PBEsol on r²SCAN+rVV10 geometries predicts that polar orthorhombic Pca2₁ HfO$_{2}$ with La on an Hf site paired with a vacant O site at the 180° domain wall on (100) (with the tetragonal pattern reversed and the polar layers in register, charge +1, defect at (0, 0, 0) and (0.25, -0.25, 0.25) of the non-polar parent's cell, 3-fold O site, one defect per 51 Å² of wall) (remark: not checked against measurements; the defect's form is only metastable; uncorrected for its images' field, which can attract the wall) has an abs(E$_{domain}$ 1 − E$_{domain}$ 2) of the defect of 0.013 eV.